With Meep, on r2SCAN, we obtain for Pr₂BiTe (space group #141) a wire-grid extinction ratio (ER) at λ = 365 nm of 23.4 dB and a WGP transmission T (λ = 365 nm) of 67 %.
Calculations on TlCu₂O₂ (space group #74) with Meep, on r2SCAN with the gap of HSE06 yield a wire-grid extinction ratio (ER) at λ = 365 nm of 13.0 dB and a WGP transmission T (λ = 365 nm) of 77 %.
Calculations on Ca₂MnTiO₆ (space group #14) with Meep, on r2SCAN+U with the gap of HSE06 yield a wire-grid extinction ratio (ER) at λ = 365 nm of 4.2 dB and a WGP transmission T (λ = 365 nm) of 90 %.
With Meep, on r2SCAN, we obtain for Hf2S (space group P63/mmc) a wire-grid extinction ratio (ER) at λ = 365 nm of 21.2 dB and a WGP transmission T (λ = 365 nm) of 66 %.
With Meep, on r2SCAN, we obtain for ZrGa₄C₄ (space group #164) a wire-grid extinction ratio (ER) at λ = 365 nm of 16.3 dB and a WGP transmission T (λ = 365 nm) of 74 %.
With Meep, on r2SCAN+rVV10, we obtain for Ni₆SbTe₂ (space group #107) a wire-grid extinction ratio (ER) at λ = 365 nm of 19.8 dB and a WGP transmission T (λ = 365 nm) of 65 %.
With Meep, on r2SCAN, we obtain for ZrTi3N4 (space group Cmmm) a wire-grid extinction ratio (ER) at λ = 365 nm of 8.4 dB and a WGP transmission T (λ = 365 nm) of 73 %.
With Meep, on r2SCAN, we obtain for Mn8H5 (space group P-4m2) (gap: HSE06, wavelength: 365, period: 100, width: 30, height: 300) a wire-grid extinction ratio (ER) at λ = 365 nm of 47.2 dB and a WGP transmission T (λ = 365 nm) of 48 %.
Calculations on Sc2RhB6 (space group Pbam) with Meep, on r2SCAN yield a wire-grid extinction ratio (ER) at λ = 365 nm of 29.9 dB and a WGP transmission T (λ = 365 nm) of 65 %.
With Meep, on r2SCAN, we obtain for Sc3SiC (space group P4/mbm) a wire-grid extinction ratio (ER) at λ = 365 nm of 37.7 dB and a WGP transmission T (λ = 365 nm) of 63 %.
With Meep, on r2SCAN with the gap of HSE06, we obtain for GaCrTeO₆ (space group #102) a wire-grid extinction ratio (ER) at λ = 365 nm of 0.0 dB and a WGP transmission T (λ = 365 nm) of 96 %.
Calculations on Gd2BiO2 (space group I4/mmm) with Meep, on r2SCAN yield a wire-grid extinction ratio (ER) at λ = 365 nm of 14.7 dB and a WGP transmission T (λ = 365 nm) of 73 %.
With Meep, on r2SCAN, we obtain for TiTa₄W₃ (space group #47) a wire-grid extinction ratio (ER) at λ = 365 nm of 36.4 dB and a WGP transmission T (λ = 365 nm) of 64 %.
Calculations on HfTaN (space group #129) with Meep, on r2SCAN yield a wire-grid extinction ratio (ER) at λ = 365 nm of 18.5 dB and a WGP transmission T (λ = 365 nm) of 68 %.
Calculations on Re2N (space group P63/mmc) (gap: HSE06, wavelength: 365, period: 100, width: 30, height: 250) with Meep, on r2SCAN (remark: a lower bound) yield a wire-grid extinction ratio (ER) at λ = 365 nm of 66.3 dB.
Calculations on BiCoTeO6 (space group P-31c) with Meep, on r2SCAN with the gap of HSE06 yield a wire-grid extinction ratio (ER) at λ = 365 nm of 1.0 dB and a WGP transmission T (λ = 365 nm) of 95 %.
Calculations on Ti₃Co₄Ga (space group #166) with Meep, on r2SCAN yield a wire-grid extinction ratio (ER) at λ = 365 nm of 41.2 dB and a WGP transmission T (λ = 365 nm) of 65 %.
Calculations on Tm₂Cu₂Hg (space group #127) with Meep, on r2SCAN yield a wire-grid extinction ratio (ER) at λ = 365 nm of 24.3 dB and a WGP transmission T (λ = 365 nm) of 65 %.
With Meep, on r2SCAN+U with the gap of HSE06, we obtain for MnRh₂O₄ (space group #227) a wire-grid extinction ratio (ER) at λ = 365 nm of 6.0 dB and a WGP transmission T (λ = 365 nm) of 86 %.
Calculations on 6H-BaFeO₃ with Meep, on r2SCAN yield a wire-grid extinction ratio (ER) at λ = 365 nm of 14.9 dB and a WGP transmission T (λ = 365 nm) of 63 %.
With Meep, on r2SCAN, we obtain for Sc₃Sb₂As (space group #71) a wire-grid extinction ratio (ER) at λ = 365 nm of 29.7 dB and a WGP transmission T (λ = 365 nm) of 65 %.
With Meep, on r2SCAN, we obtain for Sc₄C₂S (space group #166) a wire-grid extinction ratio (ER) at λ = 365 nm of 21.8 dB and a WGP transmission T (λ = 365 nm) of 67 %.
With Meep, on r2SCAN, we obtain for HoFe₂Si₂ (space group #139) a wire-grid extinction ratio (ER) at λ = 365 nm of 27.0 dB and a WGP transmission T (λ = 365 nm) of 65 %.
With Meep, on PBEsol, we obtain for SrMg₉Al₃ (space group #12) (gap: HSE06, wavelength: 365, period: 100, width: 30, height: 150) a wire-grid extinction ratio (ER) at λ = 365 nm of 21.8 dB and a WGP transmission T (λ = 365 nm) of 79 %.
Calculations on Pa2Co6C (space group Fm-3m) with Meep, on r2SCAN yield a wire-grid extinction ratio (ER) at λ = 365 nm of 46.9 dB and a WGP transmission T (λ = 365 nm) of 60 %.
Calculations on HfMn2 (space group P63/mmc) with Meep, on r2SCAN yield a wire-grid extinction ratio (ER) at λ = 365 nm of 30.4 dB and a WGP transmission T (λ = 365 nm) of 66 %.
With Meep, on r2SCAN, we obtain for Ba₆Ni₂₅S₂₇ (space group #221) a wire-grid extinction ratio (ER) at λ = 365 nm of 7.6 dB and a WGP transmission T (λ = 365 nm) of 70 %.
With Meep, on r2SCAN, we obtain for tetradymite-type Hf₂PTe₂ a wire-grid extinction ratio (ER) at λ = 365 nm of 35.4 dB and a WGP transmission T (λ = 365 nm) of 63 %.
With Meep, on r2SCAN, we obtain for GdCo₂Ge₂ (space group #139) a wire-grid extinction ratio (ER) at λ = 365 nm of 25.9 dB and a WGP transmission T (λ = 365 nm) of 65 %.
With Meep, on r2SCAN, we obtain for YPt₂Si (space group #62) a wire-grid extinction ratio (ER) at λ = 365 nm of 26.5 dB and a WGP transmission T (λ = 365 nm) of 65 %.
Calculations on iridium ditelluride (space group #164) with Meep, on r2SCAN+D4 yield a wire-grid extinction ratio (ER) at λ = 365 nm of 26.1 dB and a WGP transmission T (λ = 365 nm) of 66 %.
With Meep, on r2SCAN, we obtain for MgWIr₂ (space group #225) a wire-grid extinction ratio (ER) at λ = 365 nm of 43.8 dB and a WGP transmission T (λ = 365 nm) of 63 %.